First-principles data

compound & space group & case & method & remark & result \\
\hline
a-InGaZnO4 model prepared by cooling at 3 K/ps & - & O atom (of a hydroxyl; neighbours Ga at 1.95 Å (which has 5 O), In at 2.12 Å (6 O); H at 0.982 Å; 0.98 Å from the defect) at interstitial H (charge +1; as a hydroxyl; nearest metals Ga at 2.3 Å, Ga at 2.6 Å, In at 2.8 Å, Zn at 2.9 Å and In at 3.0 Å) & r2SCAN ΔSCF & a learned potential made the glass; includes a lasting rearrangement of the glass; without the cell's charged background, about 0.2 eV higher per unit of positive charge & O 1s BE shift vs. mean O BE of the defect-free film 0.77 eV \\
TiN(001)/a-ZrO2/TiN(001) MIM structure with 5.2 added oxygen atoms per nm² & - & N atom (bonded to 5 Ti at 2.06 to 2.15 Å; 3.1 Å from the defect's centre; in the electrode's outer plane) at N on O's site (2.0 Å into the amorphous ZrO2 from the electrode's outer plane) in a stack & r2SCAN ΔSCF & atoms' shifts narrowly missed their lab check; one small model of the interface & N 1s chemical shift relative to the same atom in the absence of the defect -0.12 eV \\
hydrogenated amorphous silicon carbide (a-SiC:H, 42 at.% H, Si40C44H60 cell) & - & reaction Si-C + H2S → Si-SH + H-C of one molecule with one Si-C bond, at one 1.9 Å bond picked for a low transition state, with the attacked Si bonded to 4 C, and the leaving C to 4 Si at angles of 84°, 104° and 136° to the bond, at the transition state & r2SCAN+rVV10 & the glass is a bond-switching model & net Bader charge of the silicon atom under attack 2.63 e; net atomic charge of the leaving C from Bader analysis -2.07 e; q_Bader(S of the molecule) -0.48 e; AIM charge on the hydrogen atom being transferred -0.05 e \\
amorphous Ga-Zn-O with Ga:Zn = 1:2 & - & O atom (bonded to 2 Ga and 1 Zn at 1.84 to 1.93 Å), quenched, defect-free, sample ID 6 & LAK on r2SCAN geometries & such values missed their lab check; a learned potential made the glass & nuclear quadrupole coupling constant C_Q of ¹⁷O 5.38 MHz \\
molybdenite (molybdenum disulfide) & P63/mmc & carbon dopant on a sulfur site, total magnetic moment 0 μB for q = 0 and 1 μB for q = -1 & HISS & such values missed their lab check & 0 K emission peak width (FWHM) for capture of a VBM hole by the -1 charge state 0.14 eV \\
monoclinic hafnium oxide & P21/c & technetium dopant on a hafnium site, charge -2, spin 1/2, about C1 symmetry, nucleus: O with 2 Hf at 2.00 to 2.03 Å and 1 Tc at 2.07 Å, 2.07 Å from the atom with the most spin & HSE06 & - & smallest-magnitude principal value of the ¹⁷O hyperfine tensor 4.71 MHz; ¹⁷O principal hyperfine coupling constant (middle by magnitude) -6.70 MHz; principal component of A(¹⁷O) with the largest absolute value 7.01 MHz; core-polarization contribution to the ¹⁷O isotropic hyperfine coupling constant 1.86 MHz \\
4H-silicon carbide & - & pair made of a scandium dopant on a silicon site and a vanadium dopant on a silicon site, both on k sites of Si, spin moment 0 μB in charge state 0 and 1 μB in charge state -1, metastable in charge state 0 & HSE06 & such values missed their lab check & FWHM at 0 K of the luminescence from electron capture by a centre of charge 0 0.42 eV; 0 K emission peak width (FWHM) for capture of a VBM hole by the -1 charge state 0.42 eV \\
short-circuited Cr/PbZr0.5Ti0.5O3/Cr heterostructure (tetragonal P4mm film, all layers (001)-oriented) & - & 16 cation planes thick, ending in (Zr,Ti)O2 below and PbO above, ordered alloy, bcc Cr strained to fit the film, abrupt single-domain model, at the bottom electrode & RPBE on r2SCAN+rVV10 geometries & the same calculation in r2SCAN+rVV10 missed its lab check; sensitive to spin; a band edge may be pinned at the Fermi level; carriers spilled into the film in r2SCAN+rVV10, so barriers and fields reflect a pinned band edge, not the interface; electrons in the film probably pin an interface's barrier; includes any change in the interface's bonding & n-type Schottky barrier for P away from the electrode relative to P toward it 0.48 eV \\
cubic Sc2O3 & Ia-3 & F on O's site, net spin 0 μB at charge +1 and 1 μB at charge 0 & r²SCAN & from an extrapolated curve; such barriers missed their lab check, and real ones can be far lower & classical e⁻ capture barrier (CCD curve crossing, q_initial = +1) 0.26 eV; Marcus electron-capture barrier, q = +1 0.27 eV; Marcus hole-capture barrier, q = 0 2.43 eV \\
wurtzite gallium nitride & - & boron–beryllium complex (B_Ga–Be_i), charge +2, Cs symmetry, local vibrational mode: the 2nd highest of 13, mainly a stretch of N-Be & r²SCAN & - & squared amplitude of the normalised mass-weighted eigenvector on one N atom at a distance of 1.64 Å from the defect Be 0.44; fraction of the mode's kinetic energy localized on the defect's Be atom 0.41; fraction of the mode's kinetic energy localized on the defect's B atom 0.04; inclination to the c axis of the motion of the beryllium atom in the defect 62 ° \\
clean (010) surface of the β polymorph of Ga2O3 & - & band of the rock of CH3 bonded to Si (mixed with the antisymmetric Si-C stretch of CH3 bonded to Si; the 2nd highest in wavenumber of 3 such; 2 modes per cell) at the reacting site after the step SiMe3(NMe2) → SiMe3* + NMe2*, computational cell 1.4 nm² in area & rev-vdW-DF2 & such values missed their lab check in r2SCAN+rVV10; the product may have lower forms & intensity-weighted band center in the harmonic approximation 736 cm⁻¹ \\
Ni(CO)4 on the Si-terminated (111) surface of NiSi2 precovered with 15.6 Ni/nm² & - & slab area 1.15 × 10⁻¹⁴ cm² per cell & RPBE//rev-vdW-DF2 & the same calculation in rev-vdW-DF2 missed its lab check on clean surfaces; an adsorbed state may be short-lived; it may split as it lands & chemisorption or physisorption energy (negative if bound) 0.08 eV \\